First-principles data

Crystal & Space group & Functional & Result \\
\hline
Hg₂Sn₃S₈ & C2/m & HSE06+D3 & calculated direct gap E_g^dir 1.75 eV; calculated band gap with SOC 1.60 eV; crystallographic density D_x 5.83 g/cm³; energy above the convex hull of competing phases 22 meV per atom \\
UHfZr₂N₄ & R3m & DFT-r2SCAN & mean atomic volume 12.6 Å3/atom \\